According to r²SCAN, orthorhombic La3Co2Sn7 (Cmmm, #65) has a modulus of elasticity in shear of 40 GPa and a tensile modulus of 102 GPa. At the r2SCAN+rVV10 level, ZnBeTe2 (I-42d) shows a modulus of elasticity in shear of 33 GPa and a tensile modulus of 83 GPa. According to r²SCAN, Mg2Si2SbP3 (C2) has a modulus of elasticity in shear of 33 GPa and a tensile modulus of 84 GPa. At the r²SCAN level, Li2SbSe3 (P-1) shows a modulus of elasticity in shear of 8 GPa and a tensile modulus of 21 GPa.